Task: estimate the r²SCAN+rVV10 result for the etch step (*CH2)Si(CH3)3 + HF(g) → *CH3 + SiF(CH3)3(g) (HF breaking the last Si-C back bond) on α-cristobalite SiO2(101) with 4.9 single silanols per nm² (1.63 nm² cell).
Answer: Si-F distance at the transition state (a bond that the reaction forms) 2.57 Å, C-H distance at the transition state (a bond that the reaction forms) 1.14 Å, fluorine–hydrogen separation in the transition state for the bond that breaks 1.71 angstrom and silicon–carbon separation in the transition state for the bond that breaks 2.41 angstrom